Calculated properties

[WC] PbLaKSeTe2 (space group Cmcm, #63): hole mass (harmonic mean over directions) = 0.608 m_e